Computed values

C<sub>6</sub>Si<sub>5</sub>Sn [P-4m2]
functional: HLE17
remark: doubtful
hole mass (harmonic mean over directions): 0.826 m_e

CuCo2CrO4 [C2/m]
functional: GGA-PBEsol
shortest distance from Cu to its first shell of neighbours: 1.870 Å
longest distance from Cu to its first shell of neighbours: 1.870 Å